{"compound": "luzonite Ga3AlAs4", "space_group": "P-43m", "system": "Gd on Al's site, an ordered alloy", "method": "DD-RSH-CAM", "minimum Gd–As interatomic distance in charge state 0 [Å]": 2.73, "displacement of Gd from the lattice site in charge state 0 [Å]": 0.05}